Task: estimate the LAK on r²SCAN geometries result for an O atom (bonded to 2 In, 1 Ga and 1 Zn; 2.94 Å from the defect) at an O vacancy holding one H (charge -1; as H on metal; the missing O was bonded to 1 In, 1 Ga and 1 Zn; nearest metals Ga at 1.8 Å, Zn at 2.5 Å, In at 2.6 Å, Zn at 3.0 Å and In at 3.5 Å) in amorphous oxide with a metal composition of In:Ga:Zn = 4:2:3 (remark: such values missed their lab check; a learned potential made the glass; it may ionize in a larger cell; metals trap two of the electrons, and in HSE06 such forms are almost never as stable as charge +1; the sign means little, as η is near 1).
Answer: ¹⁷O QCC (C_Q) -1.95 MHz

Q: What does LAK on r²SCAN geometries give for an O atom (bonded to 3 In and 1 Zn; 2.90 Å from the defect) at an O vacancy holding one H (charge +1; as H on metal; the missing O was bonded to 4 In; nearest metals In at 2.0 Å, In at 2.3 Å, In at 2.5 Å, In at 2.9 Å and Zn at 3.4 Å) in amorphous oxide of In and Zn in the atomic ratio 5:1 (remark: such values missed their lab check; a learned potential made the glass)?
A: The ¹⁷O QCC (C_Q) is -1.91 MHz.

Q: What does DFT (r2SCAN) give for an O atom (bonded to 4 In; to 3 In without the defect; 3.95 Å from the defect) at interstitial H (charge -1; as a hydroxyl; nearest metals In at 2.4 Å, In at 2.7 Å, In at 2.7 Å, In at 3.0 Å and Ga at 3.2 Å) in amorphous oxide with a metal composition of In:Ga:Zn = 3:1:1 (remark: such values missed their lab check; a learned potential made the glass; the structure isn't a minimum in HSE06; it may ionize in a larger cell; metals trap two of the electrons, and in HSE06 such forms are almost never as stable as charge +1; the sign means little, as η is near 1)?
A: The ¹⁷O QCC (C_Q) is 3.05 MHz and the quadrupole asymmetry parameter η is 0.95.

Task: estimate the DFT (r2SCAN) result for an O atom (bonded to 1 In and 3 Zn; 2.46 Å from the defect) at an O vacancy holding two H (charge 0; as two H on metals; the missing O was bonded to 3 In and 1 Zn; nearest metals Zn at 1.9 Å, In at 2.1 Å, In at 2.2 Å, In at 2.8 Å and In at 3.0 Å) in amorphous oxide of In and Zn in the atomic ratio 1:1 (remark: such values missed their lab check; a learned potential made the glass).
Answer: ¹⁷O QCC (C_Q) 2.21 MHz and quadrupole asymmetry parameter η 0.85

Task: estimate the DFT (r2SCAN) result for an O atom (bonded to 3 Ga; 2.66 Å from the defect) at interstitial H (charge -1; as a hydroxyl; nearest metals Ga at 2.4 Å, Ga at 2.6 Å, Ga at 2.7 Å, Zn at 3.0 Å and Ga at 3.2 Å) in amorphous oxide of Ga and Zn in the atomic ratio 5:1 (remark: such values missed their lab check; a learned potential made the glass; metals trap two of the electrons).
Answer: ¹⁷O QCC (C_Q) 5.04 MHz and quadrupole asymmetry parameter η 0.63

Q: What does HSE06 on r²SCAN geometries give for an O atom (bonded to 2 In and 1 Zn; 3.16 Å from the defect) at interstitial H (charge -1; as H on metal; nearest metals Ga at 1.6 Å, Zn at 1.9 Å, Zn at 3.1 Å, In at 3.2 Å and In at 3.3 Å) in amorphous oxide with a metal composition of In:Ga:Zn = 2:1:3 (remark: such values missed their lab check; a learned potential made the glass; usually not the lowest form at this charge; includes a lasting rearrangement of the glass)?
A: The ¹⁷O QCC (C_Q) is 5.32 MHz.

Q: What does HSE06 on r²SCAN geometries give for an O atom (bonded to 4 Zn; 3.77 Å from the defect) at an O vacancy with one H 3.2 Å away (charge -1; as H on metal; the missing O was bonded to 4 Zn; the metals nearest to the vacant site are Zn at 1.5 Å, Zn at 1.6 Å, Zn at 2.0 Å, Zn at 2.7 Å and Zn at 3.2 Å) in amorphous oxide of In and Zn in the atomic ratio 1:3 (remark: such values missed their lab check; a learned potential made the glass; it may ionize in a larger cell; metals trap two of the electrons, and in HSE06 such forms are almost never as stable as charge +1)?
A: The ¹⁷O QCC (C_Q) is 2.59 MHz.

Q: What does HSE06 on r²SCAN geometries give for an O atom (bonded to 3 In; 3.94 Å from the defect) at interstitial H (charge +1; as a hydroxyl; nearest metals Ga at 2.5 Å, In at 2.6 Å, In at 2.9 Å, In at 3.0 Å and In at 3.1 Å) in amorphous oxide of In and Ga in the atomic ratio 3:1 (remark: such values missed their lab check; a learned potential made the glass)?
A: The ¹⁷O QCC (C_Q) is 5.08 MHz.

Task: estimate the DFT (r2SCAN) result for an O atom (bonded to 4 Zn; 3.10 Å from the defect) at an O vacancy holding one H (charge +1; as H on metal; the missing O was bonded to 1 In and 2 Zn; nearest metals Zn at 1.9 Å, Zn at 2.0 Å, In at 2.3 Å, Zn at 2.8 Å and Zn at 3.1 Å) in amorphous oxide with a metal composition of In:Ga:Zn = 5:1:6 (remark: such values missed their lab check; a learned potential made the glass; includes a lasting rearrangement of the glass).
Answer: ¹⁷O QCC (C_Q) -2.21 MHz and quadrupole asymmetry parameter η 0.46

Task: estimate the LAK on r²SCAN geometries result for an O atom (neighbours In at 2.04 Å (which has 5 O), In at 2.09 Å (6 O), In at 2.13 Å (5 O); 2.42 Å from the defect) at interstitial H (charge -1; as H on metal; nearest metals In at 1.8 Å, In at 2.0 Å, In at 3.0 Å, In at 3.4 Å and Ga at 3.5 Å) in amorphous oxide of In and Ga in the atomic ratio 2:1 (remark: such values missed their lab check; a learned potential made the glass; usually not the lowest form at this charge; includes a lasting rearrangement of the glass).
Answer: ¹⁷O QCC (C_Q) 6.33 MHz and quadrupole asymmetry parameter η 0.21

Task: estimate the HSE06 on r²SCAN geometries result for an O atom (bonded to 1 In, 1 Ga and 1 Zn; 2.65 Å from the defect) at an O vacancy holding two H (charge 0; as two H on metals; the missing O was bonded to 1 In, 1 Ga and 1 Zn; nearest metals Zn at 2.1 Å, Ga at 2.2 Å, In at 2.6 Å, Ga at 2.8 Å and Zn at 3.1 Å) in amorphous In-Ga-Zn oxide (In:Ga:Zn = 1:4:1) (remark: such values missed their lab check; a learned potential made the glass).
Answer: ¹⁷O QCC (C_Q) 4.72 MHz

Task: estimate the LAK on r²SCAN geometries result for an O atom (bonded to 3 In and 1 Zn; 3.08 Å from the defect) at interstitial H (charge -1; as a hydroxyl; nearest metals Zn at 2.4 Å, Zn at 2.7 Å, Zn at 2.7 Å, In at 2.8 Å and In at 2.9 Å) in amorphous oxide of In and Zn in the atomic ratio 2:1 (remark: such values missed their lab check; a learned potential made the glass; it may ionize in a larger cell; metals trap two of the electrons, and in HSE06 such forms are almost never as stable as charge +1; includes a lasting rearrangement of the glass).
Answer: ¹⁷O QCC (C_Q) 2.54 MHz

Task: estimate the r²SCAN with semicore states result for an O atom (bonded to 1 Ga and 2 Zn at 1.81 to 1.91 Å) in amorphous oxide with a metal composition of In:Ga:Zn = 1:1:4 (defect-free, quenched sample 6) (remark: such values missed their lab check; a learned potential made the glass).
Answer: ¹⁷O QCC (C_Q) 4.84 MHz

Q: What does HSE06 on r²SCAN geometries give for an O atom (bonded to 2 In and 1 Ga; to 3 In and 1 Ga without the defect; 3.39 Å from the defect) at an O vacancy with one H 4.0 Å away (charge -1; as H on metal; the missing O was bonded to 4 In; the metals nearest to the vacant site are In at 1.7 Å, In at 1.9 Å, In at 2.0 Å, Zn at 3.7 Å and Ga at 3.8 Å) in amorphous oxide with a metal composition of In:Ga:Zn = 4:1:1 (remark: such values missed their lab check; a learned potential made the glass; metals trap two of the electrons, and in HSE06 such forms are almost never as stable as charge +1; the sign means little, as η is near 1)?
A: The ¹⁷O QCC (C_Q) is -3.89 MHz.

Q: What does DFT (r2SCAN) give for an O atom (bonded to 4 Zn; 3.59 Å from the defect) at an O vacancy holding one H (charge +1; as H on metal; the missing O was bonded to 1 Ga and 3 Zn; nearest metals Zn at 1.7 Å, Zn at 2.1 Å, Ga at 2.7 Å, Zn at 2.7 Å and Ga at 3.5 Å) in amorphous oxide with a metal composition of In:Ga:Zn = 1:3:6 (remark: such values missed their lab check; a learned potential made the glass)?
A: The ¹⁷O QCC (C_Q) is 2.12 MHz and the quadrupole asymmetry parameter η is 0.50.

Task: estimate the LAK on r²SCAN geometries result for an O atom (bonded to 1 Ga and 2 Zn at 1.79 to 1.96 Å) (the lower in coupling of 2 such) in amorphous oxide of Ga and Zn in the atomic ratio 1:2 (defect-free, quenched sample 6) (remark: such values missed their lab check; a learned potential made the glass).
Answer: ¹⁷O QCC (C_Q) 4.39 MHz

Q: What does LAK on r²SCAN geometries give for an O atom (bonded to 3 In and 1 Ga; 3.22 Å from the defect) at an O vacancy (charge +2; the missing O was bonded to 1 In, 1 Ga and 1 Zn; nearest metals In at 2.1 Å, Zn at 2.3 Å, Ga at 2.6 Å, Ga at 3.7 Å and Ga at 3.9 Å) in amorphous oxide with a metal composition of In:Ga:Zn = 1:2:1 (remark: such values missed their lab check; a learned potential made the glass)?
A: The ¹⁷O QCC (C_Q) is -3.34 MHz.

Q: What does DFT (r2SCAN) give for an O atom (bonded to 4 In; 2.56 Å from the defect) at an O vacancy with one H 3.2 Å away (charge -1; as H on metal; the missing O was bonded to 1 In and 2 Ga; the metals nearest to the vacant site are In at 1.7 Å, Ga at 1.7 Å, Ga at 2.2 Å, Ga at 2.6 Å and Ga at 3.5 Å) in amorphous oxide of In and Ga in the atomic ratio 1:1 (remark: such values missed their lab check; a learned potential made the glass; metals trap two of the electrons, and in HSE06 such forms are almost never as stable as charge +1; includes a lasting rearrangement of the glass)?
A: The ¹⁷O QCC (C_Q) is -1.93 MHz and the quadrupole asymmetry parameter η is 0.56.

Q: What does DFT (r2SCAN) give for an O atom (bonded to 3 Ga; 2.88 Å from the defect) at an O vacancy holding one H (charge +1; as H on metal; the missing O was bonded to 2 Ga and 1 Zn; nearest metals Ga at 2.1 Å, Zn at 2.4 Å, Ga at 2.5 Å, Ga at 2.6 Å and Zn at 3.2 Å) in amorphous oxide of Ga and Zn in the atomic ratio 2:1 (remark: such values missed their lab check; a learned potential made the glass)?
A: The ¹⁷O QCC (C_Q) is 4.53 MHz and the quadrupole asymmetry parameter η is 0.17.

Task: estimate the LAK on r²SCAN geometries result for an O atom (bonded to 2 In and 2 Zn; 2.49 Å from the defect) at interstitial H (charge +1; as a hydroxyl; nearest metals Zn at 2.6 Å, In at 2.6 Å, In at 2.7 Å, In at 2.7 Å and In at 2.8 Å) in amorphous oxide with a metal composition of In:Ga:Zn = 5:1:3 (remark: such values missed their lab check; a learned potential made the glass).
Answer: ¹⁷O QCC (C_Q) -1.26 MHz

Task: estimate the r²SCAN with semicore states result for an O atom (bonded to 2 In and 2 Zn at 1.99 to 2.23 Å) in amorphous oxide with a metal composition of In:Ga:Zn = 2:1:1 (defect-free, quenched sample 8) (remark: such values missed their lab check; a learned potential made the glass; the sign means little, as η is near 1).
Answer: ¹⁷O QCC (C_Q) -1.65 MHz

Q: What does r²SCAN with semicore states give for an O atom (bonded to 3 In at 2.05 to 2.11 Å) in amorphous oxide with a metal composition of In:Ga:Zn = 10:1:1 (defect-free, quenched sample 5) (remark: such values missed their lab check; a learned potential made the glass)?
A: The ¹⁷O QCC (C_Q) is 4.63 MHz.

Q: What does HSE06 on r²SCAN geometries give for an O atom (bonded to 2 In and 1 Zn; 3.43 Å from the defect) at an O vacancy holding two H (charge +2; as one H on metal and a hydroxyl; the missing O was bonded to 2 In and 2 Zn; nearest metals Zn at 1.9 Å, In at 2.2 Å, In at 2.5 Å, Zn at 2.6 Å and Ga at 3.3 Å) in amorphous oxide with a metal composition of In:Ga:Zn = 1:1:2 (remark: such values missed their lab check; a learned potential made the glass)?
A: The ¹⁷O QCC (C_Q) is 4.32 MHz.

Q: What does HSE06 on r²SCAN geometries give for an O atom (bonded to 1 In and 2 Zn; to 2 In and 2 Zn without the defect; 1.78 Å from the defect) at an O vacancy holding two H (charge +2; as one H on metal and a hydroxyl; the missing O was bonded to 2 In and 1 Zn; nearest metals Zn at 1.9 Å, In at 2.0 Å, In at 2.0 Å, In at 3.2 Å and Zn at 3.9 Å) in amorphous In-Zn oxide (In:Zn = 1:2) (remark: such values missed their lab check; a learned potential made the glass)?
A: The ¹⁷O QCC (C_Q) is 4.68 MHz.

Task: estimate the LAK on r²SCAN geometries result for an O atom (bonded to 2 Ga and 2 Zn at 1.88 to 2.26 Å) in amorphous Ga-Zn oxide (Ga:Zn = 1:1) (defect-free, quenched sample 5) (remark: such values missed their lab check; a learned potential made the glass).
Answer: ¹⁷O QCC (C_Q) 3.91 MHz

Task: estimate the HSE06 on r²SCAN geometries result for an O atom (bonded to 2 In and 1 Ga; 2.85 Å from the defect) at an O vacancy holding one H (charge +1; as H on metal; the missing O was bonded to 1 In, 1 Ga and 2 Zn; nearest metals Ga at 1.9 Å, Zn at 2.3 Å, In at 2.5 Å, Zn at 2.6 Å and Ga at 3.2 Å) in amorphous oxide with a metal composition of In:Ga:Zn = 3:2:1 (remark: such values missed their lab check; a learned potential made the glass; includes a lasting rearrangement of the glass).
Answer: ¹⁷O QCC (C_Q) 5.56 MHz

Q: What does r²SCAN with semicore states give for an O atom (bonded to 1 In and 2 Zn at 1.82 to 2.12 Å) in amorphous oxide with a metal composition of In:Ga:Zn = 1:3:2 (defect-free, quenched sample 8) (remark: such values missed their lab check; a learned potential made the glass)?
A: The ¹⁷O QCC (C_Q) is -2.57 MHz.

Task: estimate the DFT (r2SCAN) result for an O atom (bonded to 2 In and 1 Ga; 2.59 Å from the defect) at an O vacancy with two H 3.9 and 4.1 Å away (charge 0; as two H on metals; the missing O was bonded to 3 Ga; the metals nearest to the vacant site are Ga at 2.1 Å, Ga at 2.1 Å, Ga at 2.8 Å, Ga at 2.9 Å and Ga at 2.9 Å) in amorphous oxide of In and Ga in the atomic ratio 1:5 (remark: such values missed their lab check; a learned potential made the glass; includes a lasting rearrangement of the glass).
Answer: ¹⁷O QCC (C_Q) 5.06 MHz and quadrupole asymmetry parameter η 0.14

Q: What does HSE06 on r²SCAN geometries give for an O atom (bonded to 1 In and 2 Ga; 3.67 Å from the defect) at interstitial H (charge +1; as a hydroxyl; nearest metals Ga at 2.5 Å, Ga at 2.5 Å, In at 2.8 Å, In at 2.8 Å and Ga at 3.2 Å) in InGaZnO4 (amorphous) (remark: such values missed their lab check; a learned potential made the glass; includes a lasting rearrangement of the glass)?
A: The ¹⁷O QCC (C_Q) is 5.88 MHz.

Q: What does HSE06 on r²SCAN geometries give for an O atom (bonded to 2 In and 2 Zn; 3.78 Å from the defect) at two interstitial H from a split H2 (charge 0; as one H on metal and a hydroxyl; the metals nearest to either H are Zn at 1.6 Å, Zn at 2.4 Å, Zn at 2.5 Å, In at 2.6 Å and In at 2.7 Å) in amorphous In-Zn oxide (In:Zn = 1:5) (remark: such values missed their lab check; a learned potential made the glass; includes a lasting rearrangement of the glass)?
A: The ¹⁷O QCC (C_Q) is 1.87 MHz.

Q: What does LAK on r²SCAN geometries give for an O atom (bonded to 3 Ga; 2.72 Å from the defect) at an O vacancy holding one H (charge -1; as H on metal; the missing O was bonded to 3 Ga; nearest metals Ga at 1.7 Å, Ga at 1.9 Å, Ga at 2.1 Å, Ga at 3.1 Å and Ga at 3.3 Å) in Ga2O3 (amorphous) (remark: such values missed their lab check; a learned potential made the glass; metals trap two of the electrons; includes a lasting rearrangement of the glass)?
A: The ¹⁷O QCC (C_Q) is 5.25 MHz.

Task: estimate the HSE06 on r²SCAN geometries result for an O atom (bonded to 4 In; 3.31 Å from the defect) at an O vacancy (charge 0; the missing O was bonded to 4 In; nearest metals In at 1.7 Å, In at 2.0 Å, In at 2.3 Å, In at 2.7 Å and In at 3.4 Å) in In2O3 (amorphous) (remark: such values missed their lab check; a learned potential made the glass).
Answer: ¹⁷O QCC (C_Q) 2.34 MHz